DFT results

reaction step from Al(CH₃)₃Cl* and MoOCl₂* to Al(CH₃)₂Cl* and MoO(CH₃)Cl₂* on the Mo(110) facet by optB88-vdW//rev-vdW-DF2 (remark: the same calculation in rev-vdW-DF2 missed its lab check; a pose with a barely broken bond is lower; close to its periodic image, so may depend on the cell's size; a lower path, on which other bonds change too, may exist; only an estimate, as no saddle converged) → activation barrier from reactants adsorbed at infinite separation 0.43 eV
gaseous PbMe⁻, triplet, anion of: methyllead by ωB97X-D3(BJ) → charge on the Pb atom from Hirshfeld population analysis (HPA) -0.62 e, q_Hirshfeld(CH₃) -0.38 e, Hirshfeld spin density on Pb 1.89, Hirshfeld-partitioned spin population of the methyl fragment 0.11
reaction Sc(acac)* → Sc(CH3C(O)CHC(CH2)O)* + H* on Sc/Si-terminated ScSi(010) (axes c < a < b), acac: acetylacetonate by r2SCAN+rVV10//rev-vdW-DF2 (remark: this method puts whole depositions too far uphill; the program warned about an electronic state) → ΔE_rxn (species adsorbed separately) 0.30 eV
gaseous GaCl3(OH2), name: aquatrichlorogallium by B2GP-PLYP-D3(BJ)//ωB97X-D3(BJ) (remark: not checked against measurements) → ionisation energy (vertical) 11.20 eV, ionization energy (adiabatic) 10.43 eV, VEA 0.17 eV, electron affinity (adiabatic, anion in loosely held pieces) 1.46 eV, negative-ion vertical detachment energy (ion made up of loosely held fragments) 3.57 eV
C54 TiSi2(001) with one adsorbed Cl atom per cell, 157 Å² surface cell, with a the shortest axis and c the longest by r2SCAN meta-GGA (remark: not checked against measurements; the bare face reconstructs in this cell) → fraction of reflected electrons with conserved in-plane wavevector 0.59, proportion of electrons scattered into another band on reflection 0.36
dissociation of adsorbed SiHCl into adsorbed SiCl and H on Cu(111) by RPBE//rev-vdW-DF2 → E_a from the adsorbed reactant 0.25 eV
amorphous ternary oxide containing gallium and zinc in a mole ratio of 1 to 5, Zn atom (with a share of the trapped electrons; neighbours O at 1.95, 2.09 and 2.10 Å; nearest metal Zn at 2.46 Å; 3.05 Å from the defect) at interstitial H (charge -1; as a hydroxyl; nearest metals Zn at 2.5 Å, Zn at 2.6 Å, Zn at 2.7 Å, Zn at 3.0 Å and Zn at 3.0 Å) by LAK ΔSCF on r2SCAN geometries (remark: not checked against measurements; a learned potential made the glass; it may ionize in a larger cell; metals trap two of the electrons, and in HSE06 such forms are almost never as stable as charge +1; without the cell's charged background, about 0.2 eV higher per unit of positive charge) → Zn 2p core-level shift (CLS) from the mean Zn binding energy in the pristine film -0.90 eV
amorphous InGaZnO₄ (a-InGaZnO₄), In atom (bonded to 5 O; to 6 O without the defect; 3.30 Å from the defect) at interstitial H (charge -1; as a hydroxyl; nearest metals Ga at 2.5 Å, In at 2.7 Å, In at 2.9 Å, In at 2.9 Å and Zn at 3.0 Å) by LAK on r2SCAN geometries (remark: such values missed their lab check, which had only other elements; a learned potential made the glass; it may ionize in a larger cell; metals trap two of the electrons, and in HSE06 such forms are almost never as stable as charge +1; includes a lasting rearrangement of the glass) → C_Q(¹¹⁵In) -80 MHz
C/IrAl(110) adlayer system with atomic C on the mixed Al/Ir termination, cell cross-section 1.02 nm^2 by RPBE//rev-vdW-DF2 (remark: not checked against measurements; the surface itself rearranges; at best metastable in rev-vdW-DF2) → mean reaction energy per adsorbate for forming the adlayer from CH₄(g) and H₂(g), at 7.8 nm⁻² 3.33 eV
bare W(110) surface, ordered monolayer of the alkyne C14H26 (R-C≡CH → RCC* + ½ H2, R = dodecyl) by r2SCAN+rVV10 on rev-vdW-DF2 geometries (remark: this kind of calculation missed its lab check) → grafting density giving the lowest per-molecule energy (of 3.54, 4.04 and 4.72) 3.54 molecules/nm²
cobalt disilicide (space group Fm3̄m, #225), CaF2-type, tensile loading along [100] at a fixed hydrostatic tensile stress of 2 GPa, remaining stresses relaxed, σ and ε referenced to the hydrostatic state by r2SCAN meta-GGA (remark: run without spin, though a magnetic state lies lower at the highest stress) → ΔH at tensile strain ε = 1% 0.5 meV per atom, ΔH at tensile strain ε = 2.5% 3.0 meV per atom, ΔH at tensile strain ε = 5% 11.6 meV per atom, ΔH at tensile strain ε = 7.5% 25.0 meV per atom, ΔH at tensile strain ε = 10% 42.6 meV per atom, ΔH at tensile strain ε = 12.5% 63.8 meV per atom
α-silicon nitride, rhodium atom occupying a silicon lattice site, substituting at Wyckoff site 6c with 4 N around it at a mean 1.74 Å, best-case growth environment for doping, Rh at -0.37 eV and Si at -1.6 eV versus their elemental reservoirs by r2SCAN with HSE06 band edges (remark: an unsure finite-size correction; not checked against measurements) → energy of formation for net charge -4 with the electron chemical potential at the VBM 22.69 eV, energy of formation for net charge -5 with the electron chemical potential at the VBM 28.47 eV
Ru(0001)-(1×1)-H with H in fcc sites, reaction HfCp(NMe2)3 → C11H22HfN3* + H* (by C-H scission; HfCp(NMe2)3 = (cyclopentadienyl)tris(dimethylamido)hafnium), simulation cell cross-section 1.01 nm² by rev-vdW-DF2//r2SCAN+rVV10 (remark: r2SCAN+rVV10 missed its lab check on barriers) → transition-state energy referenced to the reactants at infinite separation 0.35 eV
amorphous Al2O3 between W(110) electrodes with 6.2 more O per nm², W atom (bonded to 1 O at 2.11 Å and 10 W at 2.63 to 3.19 Å; in the electrode's outer plane) in a stack by PBEsol ΔSCF on r2SCAN geometries (remark: atoms' shifts narrowly missed their lab check; one small model of the interface; the stack has a lower, rebuilt form) → W 4f7/2 core-level binding energy referenced to E_F and calibrated against one experimental peak 31.19 eV, W 4f chemical shift from the mean binding energy in the electrode interior 0.04 eV, initial-state (IS) term of the W 4f core-level shift (CLS) with the mean line inside the electrode set to zero 0.19 eV, total minus initial-state W 4f core-level shift, both referenced to the mean line inside the electrode -0.15 eV
isolated system of one neutral krypton atom and one neutral osmium atom, unrestricted formalism, lowest electronic state obtained by scalar-relativistic r2SCAN → difference between the numbers of majority- and minority-spin electrons at 0.8 Å 0.00, difference between the numbers of majority- and minority-spin electrons at 0.9 Å 0.00, difference between the numbers of majority- and minority-spin electrons at 1 Å 2, difference between the numbers of majority- and minority-spin electrons at 1.1 Å 2, difference between the numbers of majority- and minority-spin electrons at 1.2 Å 2, difference between the numbers of majority- and minority-spin electrons at 1.3 Å 2
alpha-quartz silicon dioxide (space group P3₂21, #154), nitrogen atom occupying an oxygen lattice site, at the chemical-potential limit giving the lowest formation energy, Δμ(N) = -1.03 eV, Δμ(O) = -3.69 eV (elemental references) by r2SCAN with HSE06 band edges (remark: not checked against measurements) → energy of formation for net charge +1 with the electron chemical potential at the VBM 1.21 eV, energy of formation for net charge 0 with the electron chemical potential at the VBM 2.61 eV, energy of formation for net charge -1 with the electron chemical potential at the VBM 6.42 eV, defect formation enthalpy with the Fermi energy at midgap 2.52 eV